First-principles data

## rhombohedral O6 Si3 Sn1 (R$\bar{3}$m, #166)
DFT (r2SCAN) results
K$_0$: 138 GPa